We ran DFT (r2SCAN) on an In atom (bonded to 6 O; 3.26 Å from the defect) at interstitial H (charge -1; as a hydroxyl; nearest metals Ga at 2.3 Å, In at 2.8 Å, In at 2.9 Å, In at 3.2 Å and In at 3.3 Å) in amorphous InGaZnO4 (remark: not checked against measurements; a learned potential made the glass; it may ionize in a larger cell; metals trap two of the electrons, and in HSE06 such forms are almost never as stable as charge +1; without the cell's charged background, about 0.2 eV higher per unit of positive charge; with the core hole its sign may differ) and found that its initial-state In 1s core-level shift (CLS) from the mean In binding energy in the defect-free film is -0.09 eV and its In 1s binding energy shift without final-state effects, relative to the same atom in the absence of the defect is 0.03 eV.